Calculated properties

formula	case	theory	remark	result
amorphous SiO2 with 4.1 OH per 100 Å² of surface	H2O adsorbed on a full inhibitor layer of trimethoxy(phenyl)silane (bound by SiPh(OMe)3 + H* → SiC8H11O2* + CH4O; 2.1 per nm²), 1.45 nm² supercell, gas pressure 10 Pa	transition-state theory on HSE06-D3(BJ)//r2SCAN+rVV10	r2SCAN+rVV10 missed its lab check on layers' densities and losses; one patch of a glass that a learned potential made; the slab has a lower form	log10 of the fractional coverage of physisorbed or chemisorbed intact molecules in equilibrium with the gas at 250 °C, not counting reactions -6.6
bare TiN(100) slab	bis(ethylcyclopentadienyl)ruthenium adsorbed on a full inhibitor layer of 2,2,6,6-tetramethyl-3,5-heptanedione (enol) (bound by Hthd → C11H19O2* + ½ H2; 1.7 per nm²), less one molecule per cell,, 1.78 nm² supercell, gas pressure 10 Pa	transition-state theory on optB88-vdW//r2SCAN+rVV10	not checked against measurements; with estimated vibrations	log10 of the fractional coverage of physisorbed or chemisorbed intact molecules in equilibrium with the gas at 250 °C, not counting reactions -0.4
amorphous WO3 with 4.1 OH per nm² (a model of tungsten's native oxide)	HfCl4 adsorbed on a full inhibitor layer of 3-hexyne (bound by hexyne + H* → C6H11*; 2.7 per nm²), 1.46 nm² cell, gas at 10 Pa	transition-state theory on r2SCAN+rVV10	not checked against measurements; one patch of a glass that a learned potential made; with estimated vibrations	log10 of the fractional coverage of physisorbed or chemisorbed intact molecules in equilibrium with the gas at 250 °C, not counting reactions -7.7
clean W(110)	bis(cyclopentadienyl)dihydridomolybdenum adsorbed on a full inhibitor layer of butanethiol (bound by BuSH → C4H9S* + ½ H2; 6.1 per nm²), less one molecule per cell,, 1.48 nm² supercell, gas pressure 10 Pa	transition-state theory on optB88-vdW//r2SCAN+rVV10	not checked against measurements; the reference layer relaxed to a lower form; with estimated vibrations	log10 of the fractional coverage of physisorbed or chemisorbed intact molecules in equilibrium with the gas at 250 °C, not counting reactions -7.0
clean Mo(110)	H2 adsorbed on a full inhibitor layer of (diethylamino)trimethylsilane (bound by SiMe3(NEt2) → C4H10N* + SiC3H9*; 1.3 per nm²), 1.54 nm² supercell, gas pressure 10 Pa	transition-state theory on r2SCAN+rVV10	this method missed its lab check on layers' densities and losses	log10 of the fractional coverage of physisorbed or chemisorbed intact molecules in equilibrium with the gas at 250 °C, not counting reactions -8.4
clean Rh(111)	MoO2Cl2 adsorbed on a full inhibitor layer of butanethiol (bound by BuSH → C4H9S* + ½ H2; 7.0 per nm²), 0.99 nm² supercell, gas pressure 10 Pa	transition-state theory on optB88-vdW//r2SCAN+rVV10	not checked against measurements; its electronic state is in doubt; r2SCAN+rVV10's magnetism here may be an artefact; with estimated vibrations	log10 of the fractional coverage of physisorbed or chemisorbed intact molecules in equilibrium with the gas at 400 °C, not counting reactions -9.0
amorphous Si3N4 surface with 4.3 NH2 nm⁻² and 4.3 NH nm⁻²	bis(cyclopentadienyl)dihydridomolybdenum adsorbed on a full inhibitor layer of acetic acid (bound by AcOH + NH2* → C2H3O2* + NH3; 4.3 per nm²), 1.16 nm² supercell, gas pressure 10 Pa	transition-state theory on optB88-vdW//r2SCAN+rVV10	not checked against measurements; one patch of a glass that a learned potential made; the slab has a lower form; with estimated vibrations	log10 of the fractional coverage of physisorbed or chemisorbed intact molecules in equilibrium with the gas at 250 °C, not counting reactions -4.0
amorphous Al2O3 with 7.2 OH per 100 Å² of surface	bis(acetylacetonato)dioxomolybdenum adsorbed on a full inhibitor layer of (dimethylamino)trimethylsilane (bound by SiMe3(NMe2) + H* → SiC3H9* + C2H7N; 2.7 per nm²), less one molecule per cell,, 1.11 nm² supercell, gas pressure 10 Pa	transition-state theory on HSE06-D3(BJ)//r2SCAN+rVV10	not checked against measurements; crowded by its periodic images; one patch of a glass that a learned potential made; the slab has a lower form; with estimated vibrations	log10 of the fractional coverage of physisorbed or chemisorbed intact molecules in equilibrium with the gas at 250 °C, not counting reactions -1.3
amorphous MoO3 with 4.1 OH per nm² (a model of molybdenum's native oxide)	bis(ethylcyclopentadienyl)ruthenium adsorbed on a full inhibitor layer of (dimethylamino)trimethylsilane (bound by SiMe3(NMe2) + H* → SiC3H9* + C2H7N; 2.7 per nm²), 1.46 nm² cell, gas at 10 Pa	transition-state theory on optB88-vdW//r2SCAN+rVV10	not checked against measurements; one patch of a glass that a learned potential made; with estimated vibrations	log10 of the fractional coverage of physisorbed or chemisorbed intact molecules in equilibrium with the gas at 250 °C, not counting reactions -5.4
hydroxylated wz-ZnO(0001) slab with a bridging OH surface density of 5.6 nm⁻²	HfCl4 adsorbed on a full inhibitor layer of butanethiol (bound by BuSH + OH* → C4H9S* + H2O; 5.5 per nm²), less one molecule per cell,, 1.44 nm² supercell, gas pressure 10 Pa	transition-state theory on rev-vdW-DF2//r2SCAN+rVV10	not checked against measurements; the polar slab has an unscreened field; with estimated vibrations	log10 of the fractional coverage of physisorbed or chemisorbed intact molecules in equilibrium with the gas at 250 °C, not counting reactions -10.7
2×1-reconstructed Si(100) with both atoms of each dimer terminated by one Cl apiece	bis(cyclopentadienyl)ruthenium adsorbed, 1.18 nm² supercell, gas pressure 10 Pa	transition-state theory on r2SCAN+rVV10	not checked against measurements	log10 of the fractional coverage of physisorbed or chemisorbed intact molecules in equilibrium with the gas at 250 °C, not counting reactions -7.8
La2O3(0001) (hexagonal, hydroxylated, 10.0 OH/nm²)	HfCl4 adsorbed on a full inhibitor layer of butanethiol (bound by BuSH + OH* → C4H9S* + H2O; 5.8 per nm²), 1.20 nm² supercell, gas pressure 10 Pa	transition-state theory on ωB97M-V//r2SCAN+rVV10	not checked against measurements; the slab has a lower form; the surface has many forms, and lower ones may exist; with estimated vibrations	log10 of the fractional coverage of physisorbed or chemisorbed intact molecules in equilibrium with the gas at 250 °C, not counting reactions -9.7